r²SCAN+rVV10 gives monoclinic TiSn2Se6 in C2/m, monoclinic (remark: without LO-TO splitting) a highest-frequency Γ mode without LO–TO splitting of 270 cm-1. r²SCAN+rVV10 predicts that ZnGeSe2 in P3m1 has an electron effective mass of 0.27 m_e. DFT (PBEsol) predicts that tetragonal HfZr2SnO8 in P-42m, tetragonal has an enthalpy of formation of -3.04 eV/atom. HSE06 hybrid DFT predicts that rhombohedral SrPd4O8 in R-3m, rhombohedral has an enthalpy of formation of -0.61 eV/atom.